Calculated properties

When a chlorine interstitial (Cl_i) in ordered Mg0.75Cd0.25Te (P-43m) (ordered phase of the alloy) is calculated with HSE (remark: the guest may have taken a host atom's site), the distance from the Cl atom to its nearest neighbour, Mg (charge +1) is 2.48 Å.